DFT results

| crystal | case | functional | remark | energy to release F into an interstitial site 5.1 Å into GaN, Fermi level mid-gap in GaN [eV] | ΔEb (positive if bound) with respect to F_i 5.1 Å deep in the GaN, EF = E_CBM(GaN) [eV] |
|---|---|---|---|---|---|
| an N dangling bond (backed by three Ga) with added F near the interface of Al2SiO5 on GaN(0001) | 1.2 Å into the GaN from interface 2, the N face, (000-1), of GaN against Al2SiO5 | HSE06 hybrid DFT | one site in one model; the site was built around H, so may be tight; a lower structure may be missing; the passivant doesn't stay bonded at the defect; the defect moves or rebonds away from this site; its depth differs with its charge; not checked against measurements | 3.31 | 3.04 |